Calculated properties

Q: What does HSE06 on r²SCAN geometries give for a Ga atom (bonded to 4 O; 3.69 Å from the defect) at an O vacancy (charge 0; the missing O was bonded to 2 Ga and 1 Zn; nearest metals Ga at 1.5 Å, Ga at 1.6 Å, Zn at 1.9 Å, Zn at 3.1 Å and Ga at 3.7 Å) in underdense amorphous InGaZnO4 of density 5.24 g/cm³ (remark: such values missed their lab check; a learned potential made the glass)?
A: The NQCC C_Q for Ga-71 is -13.0 MHz.